compound; system; functional; remark; enthalpy (energy) relative to the AbbA BccB stacking [meV per unit cell]
parallel-stacked bilayer GaS halfway between the AbbA BccB and AbbA CaaC stackings; at 2 GPa vertical pressure, sites listed from the bottom up, capitals for anions; HSE06-D3(BJ) on r²SCAN+rVV10 geometries; "not checked against measurements; sensitive to the layer spacing, which this method didn't relax"; 32.98